cubic EuPt2 (Fd-3m), iron on the platinum site (FePt), substituted fraction x = 1/16 by r²SCAN (remark: doubtful) → density of states within about 0.4 eV of the Fermi energy 2.494 states/eV per atom
Zr8In2C3N3 (P-3m1), W substituting for Zr (next to 6 C), 1 in 24 by HSE06 → substitutional energy 2.18 eV
SrO3 (Aea2) by HSE06 → atomic volume 14.5 A^3/atom
trigonal Ta4MoSi3C8 (P3m1), nitrogen on the carbon site (NC) (site 4 of 8), substituted fraction x = 1/24 by r²SCAN → substitutional energy -1.21 eV
LaFI2, Y substituting for La in a sheet, 1 in 9 by HSE06 → conduction band minimum below the vacuum level 3.32 eV
ScIn3GaN5 (R3m), (11-20) surface, 3.4 Å film by r²SCAN → ionization energy 4.89 eV
hexagonal Y3PdZn3Ge2 (10-10) (P-62m), 17.8 Å thick by r²SCAN+D3(BJ) → work function Φ 3.02 eV
Ba2AuSb, (110)-oriented film, thickness t ≈ 12 Å (ordered-cell indices), P substitution at the outermost Sb sites by HSE06 → calculated bandgap energy 0.89 eV
Cu10Sn3 (P63/m), Mn substituting for Cu (site 1 of 4), 1 in 20 by HSE06 → substitutional energy 0.09 eV
monoclinic Mg2TaN3 (110) (C2/c), 9.9 Å thick by HSEsol → calculated smallest direct gap 2.994 eV
Ba4SnGeO8 (Pm) by HSE06 → D_calc 5.505 g cm⁻³, mean NN distance 2.059 Å, lattice parameter along the a axis 5.896 Å, unit-cell parameter b 8.296 Å, c-axis length 6.019 Å, β (conventional cell) 117.1 °
orthorhombic Co3IrAl4 (Pmmm) by r²SCAN → atomic volume 11.9 A^3/atom
monoclinic ordered Ag3Si0.5Ge0.5Te4 (Pm) by PET-OMAD-S (machine-learned potential) → bulk elastic modulus 46 GPa
trigonal La6IrTe2 (P31m), neutral lanthanum self-interstitial (La(i)), 27-atom supercell by HSEsol → density of states within about 0.4 eV of the Fermi energy 0.744 states/eV per atom
tetragonal TaMnRh6 (P4/mmm), niobium on the tantalum site (NbTa), substituted fraction x = 1/4 by PBEsol → substitutional energy 0.26 eV
tetragonal NaGaSe2 (I-42d) by PBEsol → Debye characteristic temperature from elastic data 168.2 K
CaIr2GaSi, (100)-oriented film, thickness t ≈ 8 Å (ordered-cell indices), La substitution at the outermost Ca sites by vdW-DF (remark: doubtful) → density of states within about 0.2 eV of the Fermi energy 0.404 states/eV per atom
rhombohedral Ba2RhNi (11-20) (R3m), 4.2 Å thick by r²SCAN → net spin moment 0.22 Bohr magnetons per atom
cubic PtPdAuBi (F-43m), neutral gold vacancy (VAu), 32-atom host supercell, chemical potentials taken from the elemental phases by TM (remark: doubtful: it includes the strain energy of another functional's geometry) → formation energy 1.04 eV
Pb2STe (Pmc21) by PBEsol → calculated highest occupied to lowest unoccupied eigenvalue gap 0.000 eV, calculated widest band gap in the vicinity of the Fermi level 0.207 eV
CrCl3, sheet by SOGGA → conduction band minimum below the vacuum level 4.57 eV
orthorhombic AuCu3In (001) (Imma), 19.1 Å thick by PET-MAD-S 1.6 (machine-learned potential) → surface energy per unit area 1.24 J/m2
orthorhombic Ir3PtB8 (Fmm2) by PBEsol → ΔEf -0.05 eV atom⁻¹
monoclinic Ga6PAs5 (Pm) by HSE06 → calculated widest band gap in the vicinity of the Fermi level 1.597 eV, calculated highest occupied to lowest unoccupied eigenvalue gap 1.597 eV
hexagonal ordered Hf0.25Zr0.5Ti0.25N (11-20) (P-6m2), 7.7 Å thick by r²SCAN → calculated bandgap energy 0.00 eV
rhombohedral ordered Hf0.75Zr0.25S2 (R-3m), 2D form, 1L nanosheet by rev-vdW-DF2 → conduction band minimum below the vacuum level 5.38 eV
trigonal ordered Hf0.5Ti0.5Se1.5Te0.5 (P3m1) by LDA (remark: doubtful) → density of states within about 0.4 eV of the Fermi energy 0.420 states/eV per atom
NaN3 (R-3m), (10-10) surface, 8.4 Å film by HSE06 → mean NN distance 1.456 Å, extent of the slab's atomic coordinates along the surface normal 7.292 Å, minimum interatomic distance 1.145 Å
Na2AuCoO4 (Amm2), (010) surface, 9.0 Å film by PBEsol (remark: not the ground state) → maximum atom-resolved spin moment 1.528 μ_B
trigonal Co2Si3 (0001) (P-3m1), 18.5 Å thick by LDA → density of states within about 0.2 eV of the Fermi energy 0.468 states/eV per atom, spin polarization near EF 1.83 %, maximum atom-resolved spin moment 0.276 μ_B
monoclinic Au6AgSn5 (Pm), magnesium on the silver site (MgAg), substituted fraction x = 1/4 by PBEsol → substitutional energy -1.24 eV
Rh2PtAl (I-4m2), neutral Al-on-Pt antisite, 32-atom cell, from the pure elements by PBEsol → formation energy -0.90 eV